{"compound": "VGaF3", "space_group": "Pm-3m", "method": "HSE", "net magnetic moment [μB per atom]": 0.00}
{"compound": "PdNiCo", "space_group": "Imm2", "method": "HSE", "net magnetic moment [μB per atom]": 1.11}
{"compound": "C15 Co2Yb", "system": "under biaxial strain of +3% in the (001) plane", "method": "SOGGA", "remark": "4f moments left out", "net magnetic moment [μB per atom]": 0.75}
{"compound": "GaCr3", "space_group": "Fm-3m", "method": "HSE12", "net magnetic moment [μB per atom]": 0.82}
{"compound": "rhombohedral NiF3", "space_group": "R-3c", "method": "PBEsol+SOC", "net magnetic moment [μB per atom]": 0.25}
{"compound": "MoPt2Se4Te2", "space_group": "P-3m1", "method": "r²SCAN", "net magnetic moment [μB per atom]": 0.27}
{"compound": "VFeF6", "space_group": "Fm-3m", "method": "LDA+U", "remark": "not the ground state; doubtful: the cells may be in different spin or electronic states, so their differences needn't come from the stated change", "net magnetic moment [μB per atom]": 0.85}
{"compound": "L10 PdMn", "space_group": "P4/mmm", "method": "r2SCAN+SOC", "net magnetic moment [μB per atom]": 0.00}
{"compound": "alpha-AuO2F6", "system": "under 2 GPa pressure", "method": "r2SCAN+D3(BJ)", "net magnetic moment [μB per atom]": 0.11}
{"compound": "MnSrGe", "space_group": "P4/nmm", "system": "-2% [001] uniaxial strain", "method": "GGA-PBEsol", "net magnetic moment [μB per atom]": 0.73}
{"compound": "V2NiPd5", "space_group": "I4/mmm", "method": "r²SCAN", "remark": "doubtful", "net magnetic moment [μB per atom]": 0.33}
{"compound": "Zn4FeMn", "space_group": "P4/mmm", "system": "-0.8% [100] uniaxial strain", "method": "BLYP", "net magnetic moment [μB per atom]": 0.85}
{"compound": "Fe2Pt3Ni", "space_group": "C2/m", "method": "PBEsol+SOC", "net magnetic moment [μB per atom]": 1.32}
{"compound": "MnVF6", "space_group": "R-3", "method": "GGA-PBEsol", "net magnetic moment [μB per atom]": 0.75}
{"compound": "CsCl-type MnNi", "system": "+4.5% [111] uniaxial strain", "method": "r2SCAN-L", "net magnetic moment [μB per atom]": 2.27}
{"compound": "Co5MnSb", "space_group": "P4/mmm", "method": "WC", "remark": "doubtful: the cells may be in different spin or electronic states, so their differences needn't come from the stated change", "net magnetic moment [μB per atom]": 0.00}
{"compound": "FeK2GeTe4", "space_group": "I-42m", "system": "+0.5% [001] uniaxial strain", "method": "WC", "net magnetic moment [μB per atom]": 0.50}
{"compound": "1T-manganese diselenide", "space_group": "P-3m1", "system": "under biaxial strain of +1.5% in the (0001) plane", "measured": "MnSe2 (P-3m1): saturation moment per atom 1.3 μB (monolayer, film, approximate, MBE-grown on GaSe-seeded GaAs)", "method": "r2SCAN+rVV10+SOC", "net magnetic moment [μB per atom]": 1.02}
{"compound": "FeAlSr6O2", "space_group": "Fm-3m", "method": "GGA-PBEsol", "remark": "doubtful", "net magnetic moment [μB per atom]": 0.19}
{"compound": "LaPdMnGe2", "space_group": "I-4m2", "system": "at 20 GPa", "method": "PBEsol+SOC", "net magnetic moment [μB per atom]": 0.62}
{"compound": "MnCr2S4 (manganese thiochromite)", "space_group": "P-1", "system": "using the MnCr2Se4 cell parameters", "measured": "unstrained MnCr2S4 (spinel, Fd-3m): saturation moment per atom 0.181 μB (4.2 K, at 10 kOe)", "method": "HSEsol", "remark": "doubtful", "net magnetic moment [μB per atom]": 0.00}
{"compound": "Ni2Pt2Fe", "space_group": "C2/m", "method": "PBEsol+SOC", "net magnetic moment [μB per atom]": 0.87}
{"compound": "MnAu2", "space_group": "I4/mmm", "measured": "saturation moment per atom 1.16 μB (in a saturating field, field-induced ferromagnetic state, above 20 kOe)", "method": "r²SCAN", "net magnetic moment [μB per atom]": 1.40}
{"compound": "Mn4CN", "space_group": "Fdd2", "method": "LDA", "net magnetic moment [μB per atom]": 1.24}